We ran PBEsol on the lithium iron telluride Li₂FeTe₂ in P4̄m2, no. 115 (spin-restricted) and found that its near-Fermi-level density of states (DOS, window half-width ≈ 0.4 eV) is 1.162 states/eV per atom. We ran PBEsol on the niobium titanium oxide NbTi₃O₈ in C2/m, no. 12 (biaxial ε_∥ = -2.4%, (001) plane) (remark: doubtful) and found that its near-Fermi-level density of states (DOS, window half-width ≈ 0.4 eV) is 0.331 states/eV per atom. When Ta₃CN₂ in Imm2, no. 44 (+1.12% shear deformation between [001] and [100]) is calculated with PBE, the near-Fermi-level density of states (DOS, window half-width ≈ 0.4 eV) is 0.230 states/eV per atom. When Si7Ge3Sn4 in Imm2 is calculated with r2SCAN, the near-Fermi-level density of states (DOS, window half-width ≈ 0.4 eV) is 0.060 states/eV per atom.